DFT results

With harmonic transition-state theory on RPBE//rev-vdW-DF2, we obtain for the reaction Ru(tmm)(CO)3* → Ru(tmm)(CO)2* + CO* on Al-terminated RuAl(100) precovered with 3.1 CH3CH(CH2)CH3 per nm² (1.61 nm² cell, tmm: trimethylenemethane) (remark: any barrier to entering the layer is left out; may be too fast, as any rise to the separated fragments isn't counted) a decadic logarithm of the reactive sticking coefficient at 300 °C in the absence of blocking by the layer of -28.0.
Calculations on the reaction HCOOH* → COOH* + H* on Rh(111) precovered with 1.9 (EtCp) per nm² (1.57 nm² cell) with harmonic transition-state theory on r2SCAN+rVV10//rev-vdW-DF2 (remark: the same calculation in rev-vdW-DF2 missed its lab check on clean surfaces' barriers; any barrier to entering the layer is left out; the slab's lower magnetic state isn't used) yield a decadic logarithm of the reactive sticking coefficient at 300 °C in the absence of blocking by the layer of -0.3.
With harmonic transition-state theory on rev-vdW-DF2, we obtain for the dissociation of adsorbed NH3 to adsorbed NH2 and H on Ir(211) with 1.6 preadsorbed acetylacetonate ligands per nm² (1.82 nm² cell, acac: acetylacetonate) (remark: this method missed its lab check on clean surfaces' barriers; the layer has a lower arrangement that the search missed; counts from the reactant's rearranged layer; the search may have missed a lower arrangement of the layer; any barrier to entering the layer is left out) a decadic logarithm of the reactive sticking coefficient at 300 °C in the absence of blocking by the layer of -0.1.
Calculations on the splitting of surface-bound WOF4 into adsorbed WOF3 and one fluorine adatom on the silicon-terminated (112) face of tetragonal WSi2 precovered with 5.6 iodine atoms per square nanometer (slab cell with a surface area of 1.24 nm²) with harmonic transition-state theory on r2SCAN+rVV10//rev-vdW-DF2 (remark: the same calculation in rev-vdW-DF2 missed its lab check on clean surfaces' barriers; the layer has a lower arrangement that the search missed; the surface itself rearranges; the layer rearranges into a higher form than its reference, and a lower one may exist; may include a further rebuilding of the surface; may be too fast, as any rise to the separated fragments isn't counted) yield a decadic logarithm of the reactive sticking coefficient at 300 °C in the absence of blocking by the layer of -9.0.
With harmonic transition-state theory on r2SCAN+rVV10//rev-vdW-DF2, we obtain for adsorbed CH3CH2OH → adsorbed CH2CH2OH + adsorbed H on Ru(0001) bearing 1.9 adsorbed chd per nm² (1.59 nm² cell, chd: 1,3-cyclohexadiene) (remark: the same calculation in rev-vdW-DF2 missed its lab check on clean surfaces' barriers; any barrier to entering the layer is left out) a decadic logarithm of the reactive sticking coefficient at 300 °C in the absence of blocking by the layer of -4.2.
With harmonic transition-state theory on r2SCAN+rVV10//rev-vdW-DF2, we obtain for the surface reaction HCOOH_ads → HCOO_ads + H_ads on Mo(110) with 2.9 × 10¹⁴ cm⁻² of preadsorbed (CH3)3CN (slab cell with a surface area of 1.75 nm²) (remark: the same calculation in rev-vdW-DF2 missed its lab check on clean surfaces' barriers; any barrier to entering the layer is left out) a decadic logarithm of the reactive sticking coefficient at 300 °C in the absence of blocking by the layer of 0.0.
Calculations on the reaction Ta(CH3)3Cl2* → Ta(CH2)(CH3)2Cl2* + H* on Si-terminated TaSi2(10-12) precovered with 17.7 Ta per nm² (1.53 nm² cell) with harmonic transition-state theory on r2SCAN+rVV10//rev-vdW-DF2 (remark: the same calculation in rev-vdW-DF2 missed its lab check on clean surfaces' barriers; the layer has a lower arrangement that the search missed; may be too fast, as any rise to the separated fragments isn't counted) yield a log10 of the probability of reaction per surface impingement from the gas at 300 °C of 0.0.
With harmonic transition-state theory on RPBE//rev-vdW-DF2, we obtain for the C54-TiSi2(111) surface step SiH2I2(a) → SiH2I(a) + I(a) (Si-terminated, 4.4 CH3CH(CH3)O/nm² preadsorbed) (slab cell with a surface area of 1.36 nm²) (remark: the layer has a lower arrangement that the search missed; the surface itself rearranges; counts from the reactant's rearranged layer; the top may be too high, as its layer is in a higher form than the reactant's; the search may have missed a lower arrangement of the layer; getting through the layer probably has a higher barrier; no saddle, and the path may rise further) a decadic logarithm of the reactive sticking coefficient at 300 °C in the absence of blocking by the layer of -28.0.
Calculations on the reaction SiHCl3* → SiCl3* + H* on Si-terminated tetragonal MoSi2(112) precovered with 3.6 (Cp) per nm² (slab cell with a surface area of 1.65 nm²) with harmonic transition-state theory on RPBE//rev-vdW-DF2 (remark: the barrier may be too high, as the path starts above the reactants' lowest state; the layer rearranges into a higher form than its reference, and a lower one may exist; the search may have missed a lower arrangement of the layer; the barrier may be too low, as DFT didn't follow the whole path; may be too fast, as any rise to the separated fragments isn't counted) yield a decadic logarithm of the reactive sticking coefficient at 300 °C in the absence of blocking by the layer of -26.5.
With harmonic transition-state theory on RPBE//rev-vdW-DF2, we obtain for the reaction SiH2I2* → SiH2I* + I* on Si-terminated PtSi(011) (axes b < a < c) precovered with 6.3 I per nm² (slab cell with a surface area of 1.58 nm²) (remark: the barrier may be too high, as the path starts above the reactants' lowest state; the layer rearranges into a higher form than its reference, and a lower one may exist) a decadic logarithm of the reactive sticking coefficient at 300 °C in the absence of blocking by the layer of -32.5.
Calculations on the reaction Al(CH3CH(CH2)CH3)3* → Al(CH3CH(CH2)CH3)2* + CH3CH(CH2)CH3* on Al/Sc-terminated Al3Sc(111) precovered with 5.4 I per nm² (2.03 nm² cell) with harmonic transition-state theory on r2SCAN+rVV10//rev-vdW-DF2 (remark: the same calculation in rev-vdW-DF2 missed its lab check on clean surfaces' barriers; the saddle has no imaginary mode on a rigid slab; any barrier to entering the layer is left out; may be too fast, as any rise to the separated fragments isn't counted) yield a decadic logarithm of the reactive sticking coefficient at 300 °C in the absence of blocking by the layer of -8.2.
With harmonic transition-state theory on rev-vdW-DF2, we obtain for Al(C2H5)3* → Al(C2H5)2* + C2H5* on the Al/Co-terminated CoAl(110) surface with 14.3 preadsorbed Al atoms/nm² (slab cell with a surface area of 0.91 nm²) (remark: this method missed its lab check on clean surfaces' barriers; the saddle has no imaginary mode on a rigid slab; may be too fast, as any rise to the separated fragments isn't counted) a log10 of the probability of reaction per surface impingement from the gas at 300 °C of 0.0.
Calculations on Si2H6* dissociation into SiH3SiH2* and H* on Si-terminated NbSi2(10-12) with 5.2 preadsorbed I atoms per nm² (slab cell with a surface area of 1.53 nm²) with harmonic transition-state theory on rev-vdW-DF2 (remark: this method missed its lab check on clean surfaces' barriers; the layer rearranges into a higher form than its reference, and a lower one may exist; any barrier to entering the layer is left out; no saddle, as the path falls straight to the products) yield a decadic logarithm of the reactive sticking coefficient at 300 °C in the absence of blocking by the layer of -0.4.
With harmonic transition-state theory on RPBE//rev-vdW-DF2, we obtain for the decomposition of SiCl4* to SiCl3* + Cl* over Co/Si-terminated CoSi(100) in the presence of coadsorbed CH2CHCH2 (3.4 nm⁻²) (slab cell with a surface area of 1.17 nm²) (remark: the layer rearranges into a higher form than its reference, and a lower one may exist; may be too fast, as any rise to the separated fragments isn't counted) a decadic logarithm of the reactive sticking coefficient at 300 °C in the absence of blocking by the layer of -23.6.
With harmonic transition-state theory on RPBE//rev-vdW-DF2, we obtain for the step SiHCl3* → SiCl3* + H* on EtCp-precovered NiSi(111) (Ni/Si termination, 1.9 EtCp nm⁻²) (slab cell with a surface area of 1.54 nm²) (remark: any barrier to entering the layer is left out; the saddle is mainly another motion than the bond's breaking; may be too fast, as any rise to the separated fragments isn't counted) a decadic logarithm of the reactive sticking coefficient at 300 °C in the absence of blocking by the layer of -10.0.
Calculations on the reaction AlH(CH3)2* → AlH(CH3)* + CH3* on Al/Rh-terminated RhAl(110) precovered with 15.8 Rh per nm² (1.01 nm² cell) with harmonic transition-state theory on RPBE//rev-vdW-DF2 (remark: the barrier may be far too high, as the top wasn't joined to the reactant; no saddle, as the path falls straight to the products) yield a log10 of the probability of reaction per surface impingement from the gas at 300 °C of 0.0.